r2SCAN meta-GGA gives kappa-Zr$_{9}$Mo$_{4}$O$_{3}$ a vibrational free energy (50 K) of 39 meV/atom, a vibrational free energy (100 K) of 37 meV/atom, a vibrational free energy (200 K) of 22 meV/atom, a vibrational free energy (298 K) of -2 meV/atom, a vibrational free energy (600 K) of -119 meV/atom and a vibrational free energy (1000 K) of -332 meV/atom. r2SCAN meta-GGA predicts that ZnInGaO$_{4}$ (indium gallium zinc oxide) (Cmcm) has a vibrational free energy (50 K) of 64 meV/atom, a vibrational free energy (100 K) of 62 meV/atom, a vibrational free energy (200 K) of 53 meV/atom, a vibrational free energy (298 K) of 35 meV/atom, a vibrational free energy (600 K) of -55 meV/atom and a vibrational free energy (1000 K) of -229 meV/atom. r2SCAN meta-GGA gives Zr5Ge4 (P41212) a vibrational free energy (50 K) of 32 meV/atom, a vibrational free energy (100 K) of 29 meV/atom, a vibrational free energy (200 K) of 12 meV/atom, a vibrational free energy (298 K) of -16 meV/atom, a vibrational free energy (600 K) of -144 meV/atom and a vibrational free energy (1000 K) of -374 meV/atom. r2SCAN meta-GGA gives FeSi$_{64}$ (P$\bar{4}$3m) a vibrational free energy (50 K) of 62 meV/atom, a vibrational free energy (100 K) of 60 meV/atom, a vibrational free energy (200 K) of 52 meV/atom, a vibrational free energy (298 K) of 36 meV/atom, a vibrational free energy (600 K) of -49 meV/atom and a vibrational free energy (1000 K) of -219 meV/atom. r2SCAN+U predicts that La2MnGaO6 (P21/c) has a vibrational free energy (50 K) of 58 meV/atom, a vibrational free energy (100 K) of 56 meV/atom, a vibrational free energy (200 K) of 46 meV/atom, a vibrational free energy (298 K) of 27 meV/atom, a vibrational free energy (600 K) of -67 meV/atom and a vibrational free energy (1000 K) of -249 meV/atom. r2SCAN meta-GGA predicts that Pb$_{3}$Zn$_{3}$(TeO$_{6}$)(PO$_{4}$)$_{2}$ (P321) has a vibrational free energy (50 K) of 70 meV/atom, a vibrational free energy (100 K) of 67 meV/atom, a vibrational free energy (200 K) of 54 meV/atom, a vibrational free energy (298 K) of 33 meV/atom, a vibrational free energy (600 K) of -65 meV/atom and a vibrational free energy (1000 K) of -249 meV/atom. r2SCAN meta-GGA gives Cu2HgSiSe4 (Pmn21) a vibrational free energy (50 K) of 28 meV/atom, a vibrational free energy (100 K) of 22 meV/atom, a vibrational free energy (200 K) of -2 meV/atom, a vibrational free energy (298 K) of -37 meV/atom, a vibrational free energy (600 K) of -186 meV/atom and a vibrational free energy (1000 K) of -443 meV/atom. r2SCAN meta-GGA gives Ca10(PO4)6Te (P-3) a vibrational free energy (50 K) of 80 meV/atom, a vibrational free energy (100 K) of 79 meV/atom, a vibrational free energy (200 K) of 69 meV/atom, a vibrational free energy (298 K) of 53 meV/atom, a vibrational free energy (600 K) of -30 meV/atom and a vibrational free energy (1000 K) of -193 meV/atom. r2SCAN meta-GGA predicts that MgZnO$_{2}$ (R$\bar{3}$m) has a vibrational free energy (50 K) of 62 meV/atom, a vibrational free energy (100 K) of 61 meV/atom, a vibrational free energy (200 K) of 54 meV/atom, a vibrational free energy (298 K) of 39 meV/atom, a vibrational free energy (600 K) of -45 meV/atom and a vibrational free energy (1000 K) of -211 meV/atom. r2SCAN meta-GGA gives C15 LaNi$_{2}$ (Fd$\bar{3}$m) a vibrational free energy (50 K) of 23 meV/atom, a vibrational free energy (100 K) of 18 meV/atom, a vibrational free energy (200 K) of -7 meV/atom, a vibrational free energy (298 K) of -42 meV/atom, a vibrational free energy (600 K) of -196 meV/atom and a vibrational free energy (1000 K) of -459 meV/atom. r2SCAN meta-GGA predicts that Sr$_{3}$CdPtO$_{6}$ (R$\bar{3}$c) has a vibrational free energy (50 K) of 52 meV/atom, a vibrational free energy (100 K) of 50 meV/atom, a vibrational free energy (200 K) of 38 meV/atom, a vibrational free energy (298 K) of 17 meV/atom, a vibrational free energy (600 K) of -86 meV/atom and a vibrational free energy (1000 K) of -280 meV/atom. r2SCAN meta-GGA gives LaMn$_{2}$Ge$_{2}$ (I4/mmm) a vibrational free energy (50 K) of 28 meV/atom, a vibrational free energy (100 K) of 24 meV/atom, a vibrational free energy (200 K) of 5 meV/atom, a vibrational free energy (298 K) of -26 meV/atom, a vibrational free energy (600 K) of -165 meV/atom and a vibrational free energy (1000 K) of -407 meV/atom. r2SCAN meta-GGA gives BaMoO3(SeO3) (P21/c) a vibrational free energy (50 K) of 66 meV/atom, a vibrational free energy (100 K) of 63 meV/atom, a vibrational free energy (200 K) of 50 meV/atom, a vibrational free energy (298 K) of 30 meV/atom, a vibrational free energy (600 K) of -68 meV/atom and a vibrational free energy (1000 K) of -254 meV/atom. r2SCAN meta-GGA predicts that gadolinium aluminate perovskite (Pnma) has a vibrational free energy (50 K) of 72 meV/atom, a vibrational free energy (100 K) of 71 meV/atom, a vibrational free energy (200 K) of 64 meV/atom, a vibrational free energy (298 K) of 49 meV/atom, a vibrational free energy (600 K) of -29 meV/atom and a vibrational free energy (1000 K) of -187 meV/atom. r2SCAN meta-GGA predicts that calcite calcium carbonate (R$\bar{3}$c) has a vibrational free energy (50 K) of 101 meV/atom, a vibrational free energy (100 K) of 99 meV/atom, a vibrational free energy (200 K) of 90 meV/atom, a vibrational free energy (298 K) of 74 meV/atom, a vibrational free energy (600 K) of -4 meV/atom and a vibrational free energy (1000 K) of -157 meV/atom. r2SCAN meta-GGA gives pyroxene CaZnGe$_{2}$O$_{6}$ a vibrational free energy (50 K) of 69 meV/atom, a vibrational free energy (100 K) of 68 meV/atom, a vibrational free energy (200 K) of 59 meV/atom, a vibrational free energy (298 K) of 43 meV/atom, a vibrational free energy (600 K) of -43 meV/atom and a vibrational free energy (1000 K) of -211 meV/atom. r2SCAN meta-GGA predicts that Heusler Cu2ZrAl (Fm-3m) has a vibrational free energy (50 K) of 32 meV/atom, a vibrational free energy (100 K) of 28 meV/atom, a vibrational free energy (200 K) of 10 meV/atom, a vibrational free energy (298 K) of -19 meV/atom, a vibrational free energy (600 K) of -151 meV/atom and a vibrational free energy (1000 K) of -385 meV/atom. r2SCAN+rVV10 gives CH6N2 (P21/c) a vibrational free energy (50 K) of 253 meV/atom, a vibrational free energy (100 K) of 251 meV/atom, a vibrational free energy (200 K) of 246 meV/atom, a vibrational free energy (298 K) of 237 meV/atom, a vibrational free energy (600 K) of 193 meV/atom and a vibrational free energy (1000 K) of 103 meV/atom. r2SCAN+rVV10 gives Cu$_{2}$CdGeTeSe$_{3}$ (Cm) a vibrational free energy (50 K) of 25 meV/atom, a vibrational free energy (100 K) of 19 meV/atom, a vibrational free energy (200 K) of -6 meV/atom, a vibrational free energy (298 K) of -42 meV/atom, a vibrational free energy (600 K) of -195 meV/atom and a vibrational free energy (1000 K) of -457 meV/atom. r2SCAN+U predicts that NiTaO$_{4}$ (P2/c) has a vibrational free energy (50 K) of 70 meV/atom, a vibrational free energy (100 K) of 69 meV/atom, a vibrational free energy (200 K) of 61 meV/atom, a vibrational free energy (298 K) of 47 meV/atom, a vibrational free energy (600 K) of -33 meV/atom and a vibrational free energy (1000 K) of -195 meV/atom. r2SCAN+rVV10 gives MgAl$_{2}$Te$_{4}$ (I$\bar{4}$2m) a vibrational free energy (50 K) of 30 meV/atom, a vibrational free energy (100 K) of 25 meV/atom, a vibrational free energy (200 K) of 2 meV/atom, a vibrational free energy (298 K) of -32 meV/atom, a vibrational free energy (600 K) of -176 meV/atom and a vibrational free energy (1000 K) of -428 meV/atom. r2SCAN meta-GGA gives LaCuOS (lanthanum copper oxysulfide) (P4/nmm) a vibrational free energy (50 K) of 38 meV/atom, a vibrational free energy (100 K) of 34 meV/atom, a vibrational free energy (200 K) of 16 meV/atom, a vibrational free energy (298 K) of -13 meV/atom, a vibrational free energy (600 K) of -140 meV/atom and a vibrational free energy (1000 K) of -368 meV/atom. r2SCAN meta-GGA gives Ca$_{3}$Al$_{3}$N$_{5}$ (P$\bar{1}$) a vibrational free energy (50 K) of 76 meV/atom, a vibrational free energy (100 K) of 75 meV/atom, a vibrational free energy (200 K) of 68 meV/atom, a vibrational free energy (298 K) of 54 meV/atom, a vibrational free energy (600 K) of -21 meV/atom and a vibrational free energy (1000 K) of -176 meV/atom. r2SCAN+rVV10 gives EuCl$_{3}$ (europium(III) chloride) (P2$_{1}$/m) a vibrational free energy (50 K) of 27 meV/atom, a vibrational free energy (100 K) of 23 meV/atom, a vibrational free energy (200 K) of 2 meV/atom, a vibrational free energy (298 K) of -30 meV/atom, a vibrational free energy (600 K) of -172 meV/atom and a vibrational free energy (1000 K) of -419 meV/atom.